Computed values

Within r2SCAN+U, Ba8Mn4O13 in C2 is found to have an enthalpy of formation of -2.58 eV/atom.
Ga$_{2}$Se$_{3}$ in C2/m, no. 12 was studied in HSE06, where its computed band gap equals 2.74 eV. In experiments on Ga2Se3 (phase not stated), the band gap is 2.0 eV.
Li$_{2}$FeCoAs$_{2}$ in P-4m2, no. 115 was studied in r²SCAN, where its shear modulus equals 37 GPa and its modulus of elasticity equals 91 GPa.
Within r2SCAN+rVV10, GaAlN$_{2}$ in Pna2$_{1}$, no. 33 is found to have a D$_{calc}$ of 4.78 g/cm³, a signed distance to the hull of all other phases (positive above) of 2 meV per atom and a cohesive energy of the solid of 5.29 eV/atom.